With harmonic transition-state theory on r2SCAN+rVV10//rev-vdW-DF2, we obtain for BHF₂* dissociation to BF₂* + H* at the (0001) surface of ruthenium (remark: the same calculation in rev-vdW-DF2 missed its lab check on barriers) a log10 of the reverse rate coefficient in s⁻¹ per surface site at 300 °C, for unit coverages of the reacting species of 12.0 and a common logarithm of the reaction probability per molecule striking the surface from the gas at 300 °C of 0.0.

With r2SCAN+rVV10, we obtain for the reaction O-H* + HfCl4 → O-HfCl3* + HCl (first ligand exchange) on hydroxylated monoclinic ZrO2(-111), with 2.3 terminal OH, 2.3 bridging OH and 2.3 H2O per nm² (simulation box cross-sectional area: 1.33 nm2) a zero-point energy correction to the transition-state energy relative to the separated reactants of -0.09 eV and a ZPE correction to the reaction energy from separated reactants to separated products of -0.13 eV.

With transition-state theory on r2SCAN+rVV10, we obtain for the etch step (*Si)Si(OH)3 + H2O(g) → *SiH + Si(OH)4(g) (H2O breaking the last Si-Si back bond; once the site has reacted with 2 H2O) on (2×1)-reconstructed Si₀.₅Ge₀.₅(100) surface with each dimer atom terminated by one hydrogen atom (cleaving the 2.36 Å bond of the Si initially bound to O (1.63, 1.64, 1.65 Å) and a second Si (2.36 Å), 1.22 nm² slab cell) (remark: this method missed its lab check on barriers; one random arrangement of the alloy) a log10 of the reaction rate per free site in s⁻¹ from the gas phase at 1 Torr and 25 °C of -16.4, a log10 of the reaction rate per free site in s⁻¹ from the gas phase at 1 Torr and 250 °C of -8.7, a log10 of the reaction rate per free site in s⁻¹ from the gas phase at 1 Torr and 600 °C of -4.6, a log₁₀[k(25 °C)/s⁻¹] for reaction from the adsorbed complex of -13.3, a log₁₀[k(250 °C)/s⁻¹] for reaction from the adsorbed complex of -2.7 and a log₁₀[k(600 °C)/s⁻¹] for reaction from the adsorbed complex of 2.9.

Calculations on electron-impact cracking of AlCl(AsH₃) gas to AlCl⁺ + AsH₃ + 2e⁻ with CCSD(T)//ωB97X-D3(BJ) (remark: not checked against measurements) yield a reaction threshold energy from thermochemistry at 0 K of 9.29 eV.

Calculations on Ru(EtCp)2 adsorbed on a free monolayer of h-BN (coverage 0.74 per nm², intact) with r2SCAN+rVV10 yield a net charge of the adsorbed species by Bader partitioning of -0.01 e and an adsorbate-induced shift of the vacuum level of 0.03 eV.

Calculations on TiCl₄ on clean In₀.₅Ga₀.₅As(110) (adsorbed as the whole molecule, 0.69 per square nanometre) with RPA@PBEsol//r2SCAN+rVV10 (remark: not checked against measurements; the alloy is an ordered stand-in) yield an adsorbate binding energy Eb (more negative = stronger binding) of -1.02 eV.

With ωB97M-V/SMD//B3LYP-D4 with no outer waters, we obtain for the aqueous conversion of [In(C6H5O7)(OH)(H2O)2]⁻ (distorted octahedral, singlet, ligand bound by 1 alcohol OH and 2 carboxyl O, protonated at coordinated alcohol O) to [In(C6H5O7)(OH)(H2O)]⁻ (trigonal bipyramidal, singlet, ligand bound by 1 alcohol O and 2 carboxyl O, protonated at carboxyl O) (balanced by liquid water; ligand, in any protonation state: citrate) (remark: not checked against measurements) a standard Gibbs energy change at 25 °C of 15.1 kJ/mol.

With optB88-vdW//rev-vdW-DF2, we obtain for the elementary step CHCCHCC* → CCCHCC* + H* at the Al/Rh-terminated (110) surface of RhAl (remark: the same calculation in rev-vdW-DF2 missed its lab check) a reaction barrier measured from the adsorbed reactant of 1.01 eV.

Calculations on wz-AlN with a cation-site Y concentration of 33.3% ((0001)-oriented film at +3% biaxial strain, single Al₃₂Y₁₆N₄₈ special quasirandom structure) with r2SCAN (remark: not checked against measurements) yield a vL along c at constant D of 7.84 km s⁻¹.

With PBEsol (partly with r2SCAN force constants) + T-matrix and Boltzmann transport, we obtain for a carbon-for-aluminum substitution in cubic AlAs (q = +1, no scattering by free electrons or holes) (remark: the same calculation in r2SCAN missed its lab check on dopants that give free carriers; the defect's scattering is probably a little low) a phonon thermal conductivity at room temperature and a defect density of 1 × 10¹⁷ cm⁻³ of 70.4 W/m-K, a κ_lat(300 K) at a defect concentration of 1×10¹⁸ cm⁻³ of 69.6 W/m-K, a phonon contribution to the thermal conductivity at room temperature with 1 × 10¹⁹ defects per cm³ of 62.5 W/m-K, a κL at room temperature with 1 × 10²⁰ defects/cm³ of 39.4 W/m-K and a lattice thermal conductivity at room temperature for a defect concentration of 1 × 10²¹ cm⁻³ of 17.9 W/m-K.

With LAK ΔSCF on r2SCAN geometries, we obtain for an O atom (neighbours Ga at 1.83 Å (which has 5 O), Ga at 1.90 Å (3 O), Ga at 1.92 Å (5 O); 2.64 Å from the defect) at an O vacancy holding one H (charge -1; as H on metal; the missing O was bonded to 1 In and 2 Ga; nearest metals Ga at 1.4 Å, In at 1.9 Å, Ga at 2.1 Å, In at 3.4 Å and Ga at 3.5 Å) in amorphous InGaZnO_x (In/Ga/Zn molar ratio 1/4/1) (remark: not checked against measurements; a learned potential made the glass; metals trap two of the electrons, and in HSE06 such forms are almost never as stable as charge +1; without the cell's charged background, about 0.2 eV higher per unit of positive charge) an O 1s chemical shift in binding energy, referenced to the average of all O sites in the defect-free film of -0.46 eV.

Calculations on aqueous-phase [LaCl(H₂O)₇]2+ (square antiprismatic, singlet) with B3LYP-D4/C-PCM with no outer waters yield an internuclear distance of the La–Cl bond of 2.883 Å, a shortest La–O(aqua) bond length of 2.615 Å and a longest La–water bond distance of 2.651 Å.

With ωB97M-V without VV10//ωB97X-D3(BJ), we obtain for gaseous PH2Et (name: ethylphosphine) a dipole moment μ of 1.22 D.

Calculations on a slab model of the tetragonal HfO₂ (110) surface (P42/nmc, free-standing, 6 cation layers) (2 adsorbed H₂O per face per 26 Å² surface unit cell, indices based on a 3.6 × 3.6 × 5.2 Å unit cell) with r2SCAN+rVV10 (remark: not checked against measurements; it may have no barrier to the lower form; only metastable) yield a cation interlayer distance d_1,2, counted from the surface and averaged over the two sides of the slab of 2.520 Å, a cation interlayer distance d_2,3, counted from the surface and averaged over the two sides of the slab of 2.514 Å and a cation interlayer distance d_3,4, counted from the surface and averaged over the two sides of the slab of 2.523 Å.

With r2SCAN ΔSCF, we obtain for a Ga atom (with a share of the trapped electrons; neighbours O at 1.90, 1.90 and 1.93 Å; nearest metal Ga at 2.44 Å; 1.62 Å from the defect) at an O vacancy (charge 0; the missing O was bonded to 2 Ga and 1 Zn; nearest metals Ga at 1.5 Å, Ga at 1.6 Å, Zn at 1.9 Å, Zn at 3.1 Å and Ga at 3.7 Å) in a-InGaZnO₄ (low density, 5.24 g/cc) (remark: not checked against measurements; a learned potential made the glass) a Ga 2p chemical shift in binding energy, referenced to the average of all Ga sites in the defect-free film of 0.13 eV.

With r2SCAN+rVV10//rev-vdW-DF2, we obtain for the dissociation of SiCl₂OC(CH₃)(CHC(CH₃)(O))* into acac* and SiCl₂* on Si-terminated PtSi(011) (b < a < c setting) (acac: acetylacetonate) (remark: not checked against measurements) a surface reaction energy ΔE, each adsorbate in its own cell of 1.00 eV.